Within PBEsol, Ru4Cu3Al3 intermetallic [Cm] (-0.8% (001) biaxial strain) is found to have a density of states within about 0.2 eV of the Fermi energy of 0.867 states/eV per atom, a ΔE vs. the undeformed cell of 1.188 meV per atom and a mean biaxial stress (tension positive) of -1.695 GPa.
Within mBJ, H4MnO2Cl2 [C2/m] (under uniaxial strain of +1.5% in the [001] direction) (remark: not the ground state) is found to have a largest atomic spin magnetic moment of 4.536 Bohr magnetons.
Rb4MoS4 [P-43m] was studied in LDA, where its formation energy from the elements equals -0.95 eV/atom.
Within GLLB-SC, Ge3Cl2Br4 [P-3m1] (+3.6% (0001) biaxial strain) is found to have a hole effective mass (harmonic mean over directions) of 1.608 mₑ.
ZrTaV4 intermetallic [I212121] was studied in MS-B86bl (remark: doubtful: it includes the strain energy of another functional's geometry), where its formation energy from the elements equals 0.00 eV/atom.
MgLaNi2In2 intermetallic [P-3m1] was studied in r2SCAN, where its average volume per atom equals 20.7 A^3/atom.
Within r2SCAN, Zr2AuGa3 intermetallic [R-3m] is found to have a density of states within about 0.2 eV of the Fermi energy of 0.489 states/eV per atom.
tantalum carbide (Ta5C6) [Cmmm] was studied in r²SCAN-L (remark: doubtful: it includes the strain energy of another functional's geometry), where its formation energy from the elements equals -0.28 eV/atom.
Within r2SCAN, SnGe2 [C2221] is found to have an average volume per atom of 24.2 A^3/atom.
Within HSE06+D3, C4H20Cl6Ir2O6 [P-1] (at 4 GPa) is found to have a calculated smallest direct gap of 3.855 eV.
Ba2CdPb7 intermetallic [P-4m2] was studied in PBEsol, where its average volume per atom equals 34.3 A^3/atom.
Within r²SCAN+D3(BJ), AsSe (arsenic monoselenide) [P21/c] (under uniaxial strain of -1% in the [010] direction) is found to have a CBM effective mass of 0.61 mₑ.